We ran optB86b-vdW on Os2 Pu1 Sn2 (I4/mmm) (remark: doubtful: it includes the strain energy of another functional's geometry) and found that its heat of formation is 0.2 eV/atom. When C2 N2 Te3 (Pnma) is calculated with LDA (remark: doubtful: it includes the strain energy of another functional's geometry), the heat of formation is 0.7 eV/atom. We ran OFR2 on P4 Sn3 (P-43m) and found that its heat of formation is 0.0 eV/atom. When Co3 Mo1 Nb1 Ru1 (R3m) is calculated with PET-OMat-S (machine-learned potential), the heat of formation is 0.0 eV/atom. When La1 Pd2 Sb1 (Fm-3m) is calculated with RPA@r2SCAN, the heat of formation is -0.9 eV/atom. When Fe2 Ni7 (P-31m) is calculated with MACE-MPA-0 (machine-learned potential), the heat of formation is 0.0 eV/atom. When F5 Pd1 Tl2 (P4/mmm) is calculated with WC (remark: doubtful: it includes the strain energy of another functional's geometry), the heat of formation is -1.5 eV/atom. We ran SevenNet-0 (machine-learned potential) on MnIr2 (Cmcm) (remark: not the ground state) and found that its heat of formation is -0.1 eV/atom. When VFePd4 (Cmmm) is calculated with MACE-MPA-0 (machine-learned potential), the heat of formation is -0.2 eV/atom. We ran r2SCAN-L on As1 H1 Sr1 Zn1 (R-3m) (remark: doubtful: it includes the strain energy of another functional's geometry) and found that its heat of formation is -0.8 eV/atom. When C28H32CdO9 (C2) is calculated with MACE-MPA-0+D3(BJ) (machine-learned potential), the heat of formation is -0.5 eV/atom. We ran SevenNet-l3i5 (machine-learned potential) on Mo1 Nb1 Ni2 Ti4 (P4/mmm) and found that its heat of formation is -0.3 eV/atom. We ran PET-OMAD-S (machine-learned potential) on HfHgS2 (R-3m) and found that its heat of formation is -1.2 eV/atom. When C10H10Au2Cl2N2Se2 (P-1) is calculated with r2SCAN+D3(BJ), the heat of formation is 0.0 eV/atom. We ran r²SCAN on Hg1 Pb3 Sn2 Te6 (C2/m) and found that its heat of formation is -0.3 eV/atom. We ran MACE-MPA-0 (machine-learned potential) on Hf2Ti2Cr3N7 (R3m) and found that its heat of formation is -1.2 eV/atom.